DFT results

We ran SevenNet-l3i5 (machine-learned potential) on Eu4Cl5F3 (P-43m) (remark: doubtful: the cell and its end members may not have kept one structure) and found that its mixing enthalpy with respect to Fm$\bar{3}$m EuF$_{2}$ and Fm$\bar{3}$m EuCl$_{2}$ is 124.8 meV/atom.